{"compound": "GaAl2SbAs2", "space_group": "I-4m2", "system": "(100) surface, 8.4 Å film", "method": "r²SCAN", "valence band maximum below the vacuum level [eV]": 5.12}
{"compound": "zinc-blende CdS", "space_group": "F-43m", "system": "(110) surface, 10.5 Å film", "method": "PBE+D3(BJ)", "valence band maximum below the vacuum level [eV]": 5.97, "measured": "CdS (phase not stated): ionisation energy = 6.7 eV (single crystal, (110) face, 1x1 surface)"}